We ran MEAM (force field) on Fe9Co5Ni2 [P4/mmm] and found that its minimum optical phonon frequency ω_min at the Γ point (imaginary modes negative) is 68.67 1/cm.
We ran DFT-PBE on rutile tin dioxide (shear strain of +0.75% between the [100] and [001] directions) and found that its minimum optical phonon frequency ω_min at the Γ point (imaginary modes negative) is 109.0 1/cm.
When In2GaP3 [I-4m2] is calculated with MACE-MPA-0 (machine-learned potential), the minimum optical phonon frequency ω_min at the Γ point (imaginary modes negative) is 68.72 1/cm.
We ran MACE-MPA-0 (machine-learned potential) on LuBi2 [Cmce] and found that its minimum optical phonon frequency ω_min at the Γ point (imaginary modes negative) is 17.80 1/cm.
We ran PET-MAD-S 1.6+D3(BJ) (machine-learned potential) on KNaGeF6 [F-43m] (biaxial ε∥ = -1%, (001) plane) and found that its minimum optical phonon frequency ω_min at the Γ point (imaginary modes negative) is 23.20 1/cm.
When Janus SnSSe (biaxial ε∥ = -1.5%, (0001) plane) is calculated with PBE+D3(BJ), the minimum optical phonon frequency ω_min at the Γ point (imaginary modes negative) is 143.1 1/cm.
When delta-titanium nitride (biaxial ε∥ = +1.5%, (001) plane) is calculated with PET-OMat-S (machine-learned potential), the minimum optical phonon frequency ω_min at the Γ point (imaginary modes negative) is 447.6 1/cm.
We ran MACE-MPA-0 (machine-learned potential) on TiCu [P-6m2] (biaxial ε∥ = -1.6%, (0001) plane) and found that its minimum optical phonon frequency ω_min at the Γ point (imaginary modes negative) is 112.7 1/cm.
We ran DFT (LDA) on NiAs-type manganese selenide [P63/mmc] and found that its minimum optical phonon frequency ω_min at the Γ point (imaginary modes negative) is 111.2 1/cm.
When MoFe2Al [Fm-3m] is calculated with DFT-PBEsol (remark: not the ground state), the minimum optical phonon frequency ω_min at the Γ point (imaginary modes negative) is 203.7 1/cm.
We ran PET-OMat-S (machine-learned potential) on CaMnSb2 [I4/mmm] (remark: not the ground state) and found that its minimum optical phonon frequency ω_min at the Γ point (imaginary modes negative) is -41.34 1/cm.
We ran DFT-PBE on HfSiO4 [Cmmm] (-1.2% biaxial strain in the (100) plane) and found that its minimum optical phonon frequency ω_min at the Γ point (imaginary modes negative) is 144.3 1/cm, its average high-frequency dielectric constant is 4.286 and its n∞ (orientational average) is 2.070. As measured, unstrained HfSiO4 (phase not stated) has an electronic permittivity of 3.8.
We ran MACE-MPA-0 (machine-learned potential) on Ru5Pt [P-6m2] and found that its minimum optical phonon frequency ω_min at the Γ point (imaginary modes negative) is 68.74 1/cm.
When CuPt-ordered InGaAs2 [R3m] is calculated with DFT (LDA), the minimum optical phonon frequency ω_min at the Γ point (imaginary modes negative) is 47.23 1/cm.
When a sheet of WMoO6 is calculated with DFT-PBEsol, the minimum optical phonon frequency ω_min at the Γ point (imaginary modes negative) is 60.78 1/cm.
When a sheet of ScAsSe2Te (with the lattice vectors of ScSbSe2Te) is calculated with SevenNet-0 (machine-learned potential), the minimum optical phonon frequency ω_min at the Γ point (imaginary modes negative) is 10.41 1/cm.
We ran MACE-MPA-0 (machine-learned potential) on Hf2SnGeO8 [Immm] and found that its minimum optical phonon frequency ω_min at the Γ point (imaginary modes negative) is 66.31 1/cm.
We ran DFT-PBEsol on γ-lithium aluminate (biaxial ε∥ = +1.6%, (001) plane) and found that its minimum optical phonon frequency ω_min at the Γ point (imaginary modes negative) is 122.0 1/cm, its average high-frequency dielectric constant is 2.771, its n∞ (orientational average) is 1.665 and its double refraction (ne − no) is -0.023. In experiments on unstrained LiAlO2 (γ, P41212), the refractive index is 1.6014 (single crystal, at 633 nm, along c).
When SrFe2PbO6 [P4/mmm] is calculated with PET-OMat-S (machine-learned potential), the minimum optical phonon frequency ω_min at the Γ point (imaginary modes negative) is 30.22 1/cm.
When PtCo3Ge4 [Pm] is calculated with PET-OMat-S (machine-learned potential), the minimum optical phonon frequency ω_min at the Γ point (imaginary modes negative) is 87.37 1/cm.
We ran PET-OMat-S (machine-learned potential) on K2Hg3Ge2Se8 [C2] and found that its minimum optical phonon frequency ω_min at the Γ point (imaginary modes negative) is 18.45 1/cm.
When InGa2AlO6 [R3] is calculated with DFT-PBE, the minimum optical phonon frequency ω_min at the Γ point (imaginary modes negative) is 142.2 1/cm, the average high-frequency dielectric constant is 4.332, the n∞ (orientational average) is 2.081 and the double refraction (ne − no) is -0.022.
We ran SevenNet-l3i5 (machine-learned potential) on Li2BiNbO6 [P4/m] and found that its minimum optical phonon frequency ω_min at the Γ point (imaginary modes negative) is -241.5 1/cm.
When SnWO5 [Pm] is calculated with DFT-PBE, the minimum optical phonon frequency ω_min at the Γ point (imaginary modes negative) is -115.9 1/cm.
When Ga3V2As3 [R32] is calculated with PET-OMat-S (machine-learned potential), the minimum optical phonon frequency ω_min at the Γ point (imaginary modes negative) is 53.80 1/cm.
When C15 HfW2 is calculated with DFT-PBEsol, the minimum optical phonon frequency ω_min at the Γ point (imaginary modes negative) is 132.1 1/cm.
We ran PBE+D3(BJ) on WMoS2Se2 [P3m1] and found that its minimum optical phonon frequency ω_min at the Γ point (imaginary modes negative) is 19.04 1/cm.
We ran RPBE on LuIn2Ga [P4/mmm] and found that its minimum optical phonon frequency ω_min at the Γ point (imaginary modes negative) is 77.14 1/cm.
When Pb2HfTiO6 [Pmm2] is calculated with DFT-PBE, the minimum optical phonon frequency ω_min at the Γ point (imaginary modes negative) is -46.08 1/cm.
We ran MACE-MPA-0 (machine-learned potential) on ScInO3 [P63/mmc] and found that its minimum optical phonon frequency ω_min at the Γ point (imaginary modes negative) is 67.31 1/cm.
We ran SevenNet-l3i5 (machine-learned potential) on CuSnAl4O8 [C2/m] and found that its minimum optical phonon frequency ω_min at the Γ point (imaginary modes negative) is 24.03 1/cm.
When cubic BaZrO3 [Pm-3m] (+1.2% uniaxial strain along [111]) is calculated with rigid-ion Morse (force field), the minimum optical phonon frequency ω_min at the Γ point (imaginary modes negative) is 128.3 1/cm.